Calculated properties

Σ65 (970)[001] symmetric tilt grain boundary in bcc Mo; RPBE (remark: the same calculation in r2SCAN missed its lab check); grain boundary energy per unit area 1.378 J m⁻²
bare Cu(111) versus methylated amorphous SiO2 (a model of SiOCH), with 2.8 Si-CH3 and 1.4 OH per nm², initial uptake of pentakis(dimethylamido)tantalum after the inhibitor acetylacetone (enol) (100 Pa; a full layer wherever it stays), precursor at 10 Pa; transition-state theory on r2SCAN+rVV10 (no better than guessing on published processes) (remark: this method missed its lab check on sticking probabilities; first steps on ideal surfaces, not a film's selectivity; one patch of a glass that a learned potential made; the slab may have a lower form; this approach missed its lab check on selectivity; uptake on Cu(111) may be too high); log10[uptake rate on Cu(111) / uptake rate on SiOCH] at 150 °C -15.0; log10[uptake rate on Cu(111) / uptake rate on SiOCH] at 250 °C -13.2; log10[uptake rate on Cu(111) / uptake rate on SiOCH] at 350 °C -11.9
AlMe3 adsorbed on bare α-quartz SiO2(0001), closed by siloxane bridges, molecularly adsorbed at 0.70 per nm²; CCSD(T)-corrected RPA+rSE//r2SCAN+rVV10 (remark: not checked against measurements; counts from the monomer, though the vapour can be largely dimers); E_slab+ads − E_slab − E_ads,free -0.47 eV
ferroelectric lithium niobate, aluminum substitutional on lithium (AlLi); HSE (remark: a further charge may be stable); most positive stable charge state 2 e; lowest stable charge state 0.00 e
reduced-density amorphous InGaZnO₄ (ρ = 4.75 g cm⁻³), In atom (neighbours O at 2.01, 2.02, 2.16 and 2.63 Å; nearest metal Ga at 2.81 Å; 2.08 Å from the defect) at an O vacancy (charge +1; the missing O was bonded to 2 In and 1 Ga; nearest metals Ga at 1.8 Å, In at 2.1 Å, Zn at 3.3 Å, In at 3.5 Å and In at 3.7 Å); HSE06 on r2SCAN geometries (remark: not checked against measurements; a learned potential made the glass; this method's Ga and In couplings were 30 to 70% too small in two measured radicals; the isotropic part lacks core polarization; this form is never the stable one in HSE06); isotropic ¹¹⁵In HFCC 1424 MHz; ¹¹⁵In hyperfine coupling tensor principal component (smallest in magnitude) 1348 MHz; ¹¹⁵In A-tensor principal value (middle by absolute value) 1350 MHz; principal hyperfine parameter A_ii of ¹¹⁵In (largest in magnitude) 1573 MHz
Si₀.₅Ge₀.₅(100)-(2×1) with the dangling bond of each dimer atom saturated by one H, reaction Ge-H* + SiHCl3 → Ge-SiHCl2* + HCl, lateral cell area: 1.22 nm²; r2SCAN+rVV10 (remark: not checked against measurements; one random arrangement of the alloy; other bonds change too); ΔE, separated reactants → adsorbed products 0.28 eV; reaction energy from the separated reactants to the separated products 0.45 eV; energy of desorption of the volatile product 0.17 eV
aqueous cleavage of the B-O bond of [B(OH)F2-OSiH3]⁻ (a cluster model of borosilicate glass) by H3PO4, 3 more waters included explicitly, 1 mol dm⁻³ etchant, proceeds dissociatively; ωB97M-V/SMD//B3LYP-D4 (remark: this method missed its lab check; rough, as its top isn't a saddle); maximum Gibbs energy rise from the reactants or any minimum to a later transition state at 25 °C 60.5 kJ mol⁻¹; decadic logarithm of the Eyring–Polanyi rate per bond in s⁻¹ at 25 °C with etchant at 1 mol dm⁻³ 2.2; log_10 of the per-bond second-order Eyring rate constant (M⁻¹ s⁻¹) at 25 °C in the dilute limit 2.2
free-standing wurtzite (P6_3mc) GaN(0001) slab with 4 cation layers, 2×2 cell, with 1 × (N³⁻ added on the positive face and N³⁻ taken off on the negative face) per 35 Å² cell; r2SCAN+rVV10 (remark: not checked against measurements); bond length averaged over cation layer 1 counting inward from the face toward which the polarization points 1.965 Å; bond length averaged over cation layer 2 counting inward from the face toward which the polarization points 1.952 Å; bond length averaged over cation layer 3 counting inward from the face toward which the polarization points 1.945 Å; bond length averaged over cation layer 4 counting inward from the face toward which the polarization points 1.884 Å